First-principles data

compound, space group, case, theory, energy cost of the most favourable interchange of two atoms of different species [eV]
Mn3Al2B2, Cmmm, -, r2SCAN, 1.28
cubic YSn3, -, -, r2SCAN, 1.42
MoNiSi, Pnma, -, r2SCAN, 1.76
orthorhombic Hf3ZnN, "Cmcm, no. 63", -, r2SCAN, 3.56
chalcopyrite cadmium germanium arsenide, "I-42d, no. 122", elements: metals, r2SCAN, 1.29
orthorhombic Pr2GaTe, "Cmcm, no. 63", -, r2SCAN, 0.53
hexagonal VFeSi, "P-62m, no. 189", -, r2SCAN, 0.69
rhombohedral Si3Te4, "R-3m, no. 166", -, r²SCAN+rVV10, 0.82
orthorhombic K3AuSn4, "Pmmn, no. 59", -, r2SCAN, 1.30
stannite-type CuZn2InSe4, -, -, r2SCAN, 0.21
tetragonal Fe5Ni2, "I4/mmm, no. 139", elements: metals, r2SCAN, 0.42
rhombohedral Sc3Ni2, "R-3, no. 148", -, r2SCAN, 1.19
orthorhombic AgTe5, "Cmcm, no. 63", -, r²SCAN+rVV10, 0.29
InSnTe, R-3m, -, r²SCAN+rVV10, 0.83
NiTeO4, P21/c, -, r²SCAN+U, 3.14
chalcopyrite CuInSe2, I-42d, elements: metals, r2SCAN, 0.78